DFT results

Ga-Zn-O in the amorphous phase (Ga:Zn at. ratio 1:2), O atom (bonded to 2 Ga and 1 Zn; 2.85 Å from the defect) at an O vacancy (charge +2; the missing O was bonded to 1 Ga and 2 Zn; nearest metals Zn at 2.3 Å, Zn at 2.6 Å, Ga at 2.9 Å, Zn at 3.1 Å and Zn at 3.1 Å) | HSE06 on r²SCAN geometries (remark: such values missed their lab check; a learned potential made the glass) | electric quadrupole coupling constant C_Q of the O-17 nucleus 4.44 MHz